First-principles data

rev-vdW-DF2 gives the surface reaction cyclo[C(CH2CH2)CHCHCHCH](ads) → cyclo[C(CHCH2)CHCHCHCH](ads) + H(ads) on Ru(10-11) a transition-state C–H bond length for the bond being broken of 1.42 Å, an abs(ν_imag) at the TS, rigid slab of 843 cm^-1, a net atomic Bader charges summed over the adsorbate in the transition state of -0.61 e and a zero-point energy correction to the forward activation energy of -0.12 eV.